| Crystal | Case | Method | Remark | log10(r_net / s⁻¹) per site at 150 °C, competing reactions neglected | log10(r_net / s⁻¹) per site at 250 °C, competing reactions neglected | log10(r_net / s⁻¹) per site at 350 °C, competing reactions neglected |
|---|---|---|---|---|---|---|
| methylated amorphous SiO2 with 2.8 Si-CH3/nm² and 1.4 OH/nm² (model of SiOCH) | reaction Ru(tmm)(CO)3 → Ru(tmm)(CO)2* + CO (Ru(tmm)(CO)3 = tricarbonyl(trimethylenemethane)ruthenium) at a full inhibitor layer of butyl(dimethylamino)dimethylsilane (bound by SiMe2(nBu)(NMe2) + H* → SiC6H15* + C2H7N; 0.7 per nm²), surface cell area 1.45 nm², p = 10 Pa | transition-state theory on ωB97M-V//r²SCAN+rVV10 | not checked against measurements; from a constrained structure, not a true saddle; one patch of a glass that a learned potential made; the slab may have a lower form; with estimated vibrations | -14.3 | -11.7 | -9.9 |